Computed values

According to HSE06@PBE, tetragonal ordered Zn2Sn0.5Si0.5O4 (space group I-4) has a computed energy gap of 3.60 eV.